DFT results

GGA-PBEsol predicts that ordered Sn0.5Ge0.5S2 in I-4 (1 + 1 superlattice) has a low-frequency dielectric constant of 10.